Calculated properties

DD-RSH-CAM predicts that Ag3 Nb1 Se1 Te3 (No. 46) (Cm ordering, 42% unlike pairs) has a theoretical E_gap of 2.11 eV. HSE06 predicts that YWN3 (C2/m) has an atomic volume of 14.3 Å^3/atom. r²SCAN predicts that O12 Sc6 W1 (No. 148) (biaxial ε_∥ = +2.4%, (0001) plane) (remark: doubtful: two programs disagree under PBEsol) has a strain energy E_s of 11.96 meV atom⁻¹. GFN1-xTB (tight binding) gives C4 Ti1 V5 (No. 83) (remark: without LO-TO splitting) a top zone-centre optical mode of 1168 cm-1. PET-OMat-S (machine-learned potential) gives TaIr2In (P4/mmm) (remark: without LO-TO splitting) a top zone-centre optical mode of 196 cm-1. BEEF-vdW gives TiPbSe (P4/nmm) (on the lattice of TiGeSe) a theoretical E_gap of 0.00 eV. mBJ predicts that Ag1 Au1 Cd1 O2 (No. 15) has an effective mass of electrons of 1.00 m0. MACE-MPA-0 (machine-learned potential) gives Co2B (P63/mmc) a wavenumber of the lowest-lying optical phonon at the Brillouin zone centre (negative if imaginary) of 102.4 cm-1. PBE0 gives La3 Lu2 O9 Y1 (No. 156) (+0.5% uniaxial deformation along [0001]) a theoretical E_gap of 6.10 eV. PBEsol predicts that Cu2 Hg1 S2 Se1 Si1 Te1 (No. 8) has a Debye characteristic temperature from elastic data of 242.5 K. vdW-DF2 predicts that Be2 Cd1 Se4 Zn1 (No. 121) has an effective mass of electrons of 0.13 m0. PBEsol gives MnHgF2 (C2/m) (+3% biaxial strain in the (001) plane) a distance from Hg to its farthest first-shell neighbor of 3.499 Å and a strain perpendicular to the (001) plane of -4.628 %. rev-vdW-DF2 predicts that TiMo2S8 (P-3m1) (remark: doubtful: the gap is so narrow that the bands may be inverted) has an effective mass of electrons of 2.48 m0. PBEsol gives Au1 Cd4 (No. 139) a theoretical E_gap of 0.00 eV. r²SCAN gives Rh2O3(II)-type aluminium oxide a direction-averaged hole mass m_h (harmonic mean) of 1.107 m0. HSE06 predicts that Fe1 Mo1 P2 Sr1 (No. 119) (magnetic ordering: 120° spiral) has a mean density of states in a window of roughly ±0.4 eV centred on E_F of 0.273 states/eV per atom and a largest single-site spin moment (m_max) of 2.710 Bohr magnetons.